harmonic transition-state theory on RPBE//rev-vdW-DF2 run on bond-breaking step (CH₃)₃CNH₂* → CH₃C(CH₂)(CH₃)NH₂* + H* on chlorine-precovered ruthenium (0001), 5.9 Cl nm⁻², simulation cell of 1.02 nm² in the surface plane (remark: any barrier to entering the layer is left out; may be too fast, as any rise to the separated fragments isn't counted) finished: log10 of the reactive sticking coefficient at 300 °C, neglecting site blocking by the layer = -16.8
harmonic transition-state theory on r2SCAN+rVV10//rev-vdW-DF2 run on the reaction CH3OH* → CH3* + OH* on Mo(110) precovered with 1.8 CH2CHCHCH2 per nm², 1.12 nm² cell (remark: the same calculation in rev-vdW-DF2 missed its lab check on clean surfaces' barriers; the layer has a lower arrangement that the search missed; any barrier to entering the layer is left out) finished: log10 of the reactive sticking coefficient at 300 °C, neglecting site blocking by the layer = -3.3
harmonic transition-state theory on optB88-vdW//rev-vdW-DF2 run on the reaction CH3CH(CH3)OH* → CH3CH(CH3)O* + H* on Ir(111) precovered with 7.8 Cl per nm², 1.03 nm² cell (remark: the same calculation in rev-vdW-DF2 missed its lab check on clean surfaces' barriers; the barrier may be too high, as the path starts above the reactants' lowest state; the search may have missed a lower arrangement of the layer; may be too fast, as any rise to the separated fragments isn't counted) finished: log10 of the reactive sticking coefficient at 300 °C, neglecting site blocking by the layer = -10.1
harmonic transition-state theory on optB88-vdW//rev-vdW-DF2 run on the reaction RhCl(CO)2* → Rh(CO)2* + Cl* on Rh(211) precovered with 3.7 Si per nm², 1.07 nm² cell (remark: the same calculation in rev-vdW-DF2 missed its lab check on clean surfaces' barriers; no saddle, as the path falls straight to the products; may be too fast, as any rise to the separated fragments isn't counted) finished: log10 of the reaction probability per gas-surface collision at 300 °C = 0.0